Task: estimate the r²SCAN+U result for CrWO$_{3}$ in P2$_{1}$/c (at T = 300 K).
Answer: third-order anharmonic force in classically sampled thermal configurations as a percent of the harmonic force 16, percentage of the inverse lifetime of heat-carrying phonons due to four-phonon collisions 4 and tunnelling contribution as a percentage of thermal conductivity 2